PBE predicts that Ru4Ge3Si [R3, no. 146] (remark: doubtful: it includes the strain energy of another functional's geometry) has a formation enthalpy of -0.32 eV per atom. r²SCAN predicts that AlTaO4 [P-4m2] (remark: doubtful: it includes the strain energy of another functional's geometry) has a formation enthalpy of -3.01 eV per atom. SevenNet-l3i5 (machine-learned potential) predicts that GaB3P2Sb2 [R3m] has a formation enthalpy of 0.08 eV per atom. PW91 gives Ni4GeSi3 [Pm] a formation enthalpy of -0.41 eV per atom. PBE gives TiTa2NbRu4 [Cmmm, no. 65] a formation enthalpy of -0.39 eV per atom. PBEsol gives BaSrHf2O6 [Amm2, no. 38] (remark: doubtful) a formation enthalpy of -3.40 eV per atom. PBEsol predicts that LiAgCl2 [P4/mmm] has a formation enthalpy of -1.12 eV per atom. LDA predicts that PtSnSe4 [P-3m1, no. 164] (remark: doubtful: it includes the strain energy of another functional's geometry) has a formation enthalpy of -0.36 eV per atom.